Computed values

Formula, Space group, Case, Functional, Remark, Result
Co1 Ge3 La1, I4mm, -, DFT-HSE06, doubtful: it includes the strain energy of another functional's geometry, ΔH_f -0.53 eV/atom
ordered ZnSe0.4Te0.6, Imm2, -, SevenNet-l3i5 (machine-learned potential), -, G_Hill 20.24 GPa; Young's modulus (Voigt–Reuss–Hill average) 53.40 GPa; Poisson's ratio (Hill) 0.319; polycrystalline longitudinal elastic wave velocity v_l 3.785 km s⁻¹; transverse sound velocity v_t of the polycrystalline aggregate 1.952 km s⁻¹; Debye characteristic temperature from elastic data 216.6 K
Al1 Ir2 Nb1 Sr1, I-4m2, "neutral interstitial niobium, 25-atom simulation cell, with respect to the elemental phases", BLYP, doubtful: it includes the strain energy of another functional's geometry, formation energy E_f 3.10 eV
(11-20)-oriented As1 La1 N1 Zn1 surface, P63mc, film thickness 8.0 Å, DFT-r2SCAN, -, surface energy 0.77 J/m²
Ge2 O8 Ta1 Y1, I-4, "neutral vacancy on the germanium sublattice (site 2 of 2), 24-atom simulation cell, with respect to the elemental phases", DFT-PBEsol, -, formation energy E_f 10.80 eV
(100)-oriented Ge1 Ni1 Zr1 surface, Pnma, film thickness 6.5 Å, GAM, doubtful: it includes the strain energy of another functional's geometry, surface energy 2.36 J/m²
Sr3VSi2O8, P-3m1, "neutral Sr vacancy (6-fold site), 42-atom cell, from the pure elements", MS0, doubtful: it includes the strain energy of another functional's geometry, formation energy E_f 3.48 eV
Cs1 F6 La1 Sn1, P321, -, PET-MAD-S 1.6 (machine-learned potential), -, bulk modulus K 48 GPa
Bi2 Ge1 S4, R-3m, -, r²SCAN+rVV10, doubtful, reciprocal of the direction-averaged inverse hole effective mass 0.425 m0
(11-20)-oriented C1 Cr1 Ga1 Nb1 surface, P63mc, film thickness 4.5 Å, DFT-PBEsol, -, density of states within about 0.2 eV of the Fermi energy 0.863 states/eV per atom
A15 Nb3Sn, -, "copper atom occupying a niobium lattice site, sublattice concentration 1/24", r²SCAN+SOC, -, energy of substitution 0.67 eV
SnGe13, Cm, "neutral Ge vacancy (site 8 of 13), 42-atom cell, Ge-rich", DFT-PBEsol, doubtful, formation energy E_f 2.27 eV